## Ba0.5Sr0.5HfO3/BaTiO3 heterostructure, (001) orientation, at the in-plane lattice constant of PrScO3
a dielectric-dependent hybrid with spin–orbit coupling results
VBM of Ba0.5Sr0.5HfO3 relative to BaTiO3: -0.780 eV
calculated band gap of Ba0.5Sr0.5HfO3: 6.011 eV
calculated band gap of BaTiO3: 3.127 eV

## hexagonal BeO(10-10)/grossite CaAl4O7(100) heterostructure
r²SCAN+rVV10 with HSE06 band edges results
VBM of BeO relative to CaAl4O7: 0.07 eV
CBM of BeO relative to CaAl4O7: 3.79 eV

## Fm-3m K2PtCl6(111) on Fm-3m HfO2(111)
r²SCAN+rVV10 with HSE06 band edges results
VBM of K2PtCl6 relative to HfO2: -0.48 eV
CBM of K2PtCl6 relative to HfO2: -2.99 eV

## As-for-Si substitution at the TiSi2(111)/Si(001) interface, TiSi2 in the C54 phase, 1.12×10¹⁴ per cm²
r2SCAN results
remark: an idealized interface; this method failed its lab check
Schottky barrier height for electrons: 0.35 eV
φ_B,p: 0.43 eV

## Si(111)–La5Si3 interface, with segregated Al
r²SCAN with HSE06 band edges results
remark: this method failed its lab check
electron Schottky barrier: 0.41 eV
hole Schottky barrier: 0.71 eV

## In0.125Ga0.875As0.5Sb0.5/InAs heterostructure, (001) orientation, at the in-plane lattice constant of InP
HSE06 with spin–orbit coupling results
CBM of InAs relative to In0.125Ga0.875As0.5Sb0.5: -0.604 eV
VBM of In0.125Ga0.875As0.5Sb0.5 relative to InAs: 0.271 eV
calculated band gap of In0.125Ga0.875As0.5Sb0.5: 0.652 eV
calculated band gap of InAs: 0.319 eV

## NaCl-type KI(110)/monoclinic As2Se3(010) heterostructure
r²SCAN+rVV10 with HSE06 band edges results
VBM of KI relative to As2Se3: -0.57 eV
CBM of KI relative to As2Se3: 2.17 eV

## K0.5Na0.5Nb0.5Sb0.5O3/PbHf0.5Ti0.5O3 heterostructure, (001) orientation, at the in-plane lattice constant of K0.5Na0.5Nb0.5Sb0.5O3
a dielectric-dependent hybrid with spin–orbit coupling results
VBM of K0.5Na0.5Nb0.5Sb0.5O3 relative to PbHf0.5Ti0.5O3: -1.456 eV
calculated band gap of K0.5Na0.5Nb0.5Sb0.5O3: 4.924 eV
calculated band gap of PbHf0.5Ti0.5O3: 3.137 eV

## Cu(111) on Li2SiO3(100) (lithium metasilicate structure)
r²SCAN+rVV10 results
remark: this method failed a lab check: a work of adhesion's change between two substrates
work of separation W_sep: 0.50 J m-2
adhesion work (no more than twice the surface energy of the metal): 0.50 J m-2
contact angle: 137 deg

## a-Nb0.6Dy0.4O2.1/4H-SiC interface
dielectric-dependent PBE0 results
remark: a learned potential made the glass; 4f levels left out
calculated E_g (insulator): 5.208 eV

## KNbO3/KTa0.75Nb0.25O3 heterostructure, (001) orientation, at the in-plane lattice constant of KNbO3
a dielectric-dependent hybrid with spin–orbit coupling results
remark: this method failed a lab check: barrier for electrons
CBM of KTa0.75Nb0.25O3 relative to KNbO3: 0.397 eV

## ScGa on AlAs(001)
r²SCAN with HSE06 band edges results
remark: this method failed its lab check
electron Schottky barrier: 0.30 eV
hole Schottky barrier: 1.70 eV

## SrTiO3/Ba0.5Sr0.5GeO3 heterostructure, (001) orientation, at the in-plane lattice constant of SrTiO3
a dielectric-dependent hybrid with spin–orbit coupling results
remark: this method failed a lab check: barrier for electrons
CBM of Ba0.5Sr0.5GeO3 relative to SrTiO3: -2.069 eV

## SiGe(110)–Gd3Si5 interface
r²SCAN with HSE06 band edges results
remark: 4f levels left out
electron Schottky barrier: 0.89 eV
hole Schottky barrier: 0.15 eV

## β-Ga2O3/β-Al1.5In0.5O3 heterostructure, (010) orientation, at the in-plane lattice constant of β-Al0.75In0.25GaO3
a dielectric-dependent hybrid with spin–orbit coupling results
remark: this method failed a lab check: barrier for holes
VBM of β-Ga2O3 relative to β-Al1.5In0.5O3: 0.237 eV

## bilayer In2Te5 (group 15)
r²SCAN+rVV10 results
remark: this method failed a lab check: work of separation
ideal work of separation: 0.285 J m-2